NbO(SeO3)F (P21/c); r²SCAN+rVV10; formation energy from the elements -2.00 eV per atom
Sc4N (R-3m); r²SCAN; crystallographic density D_x 3.34 g/cm^3; E_compound − E_competing phases 15 meV/atom; cohesive energy 5.05 eV per atom; electronic DOS g(E_F) 0.55 per eV per atom